Computed values

In the lab, ZnS (F-43m) shows a shear modulus of 31.2 GPa (β), a Young's modulus of 74.5 GPa (Cleartran grade), a C11 of 104.6 GPa (zincblende, 300 K), a C12 of 65 GPa (sphalerite, single crystal, 298 K) and a C44 of 46.1 GPa (cubic, 293 K). According to PW91, zinc-blende ZnS (space group F-43m) has a shear modulus (Hill average) of 33.57 GPa, a Young's modulus (Hill average) of 86.95 GPa, an elastic constant C11 of 98.21 GPa, an elastic constant C12 of 56.91 GPa and an elastic constant C44 of 46.50 GPa.
According to GGA-PBE, WSi$_3$C$_4$ (space group P3m1, trigonal) has a volume of 11.1 Å³ per atom.